Calculated properties

| crystal | case | method | remark | result |
|---|---|---|---|---|
| Pt(111)/amorphous Al$_{2}$O$_{3}$/Pt(111) stack | Pt atom (bonded to 9 Pt at 2.70 to 2.92 Å; in the electrode's outer plane) in a stack | LAK ΔSCF on r²SCAN geometries | atoms' shifts narrowly missed their lab check; one small model of the interface | shift in Pt 4f binding energy from its average over the electrode's interior platinum atoms -0.41 eV |
| Ru(CO)2 adsorbed on Ru(0001) precovered with 7.9 CO per nm² | 1.02 nm² cell | optB88-vdW//rev-vdW-DF2 | the same calculation in rev-vdW-DF2 missed its lab check on clean surfaces; an adsorbed state may be short-lived | reaction energy to form it from solid ruthenium and gaseous CH$_{4}$, H$_{2}$O and H$_{2}$ 3.65 eV; adsorption energy relative to that on the clean surface (positive = destabilized) 0.95 eV |
| GaCl on clean Cu(111) | non-dissociative adsorption, θ = 1.14 nm⁻² | rev-vdW-DF2 | the same calculation in r2SCAN+rVV10 missed its lab check | electronic adsorption energy ΔE$_{ads}$, exothermic negative -1.38 eV |
| gaseous IrMe(CO)4 | name: tetracarbonyl(methyl)iridium | binary-encounter-Bethe (BEB) theory on Hartree-Fock orbitals with an ωB97M-V threshold | not checked against measurements; Hartree-Fock's electronic state may differ from DFT's | electron-impact TICS at 10 eV 0.325 Å²; electron-impact TICS at 12 eV 0.941 Å²; electron-impact TICS at 15 eV 2.26 Å²; electron-impact TICS at 20 eV 5.04 Å²; electron-impact TICS at 30 eV 10.8 Å²; electron-impact TICS at 50 eV 16.2 Å² |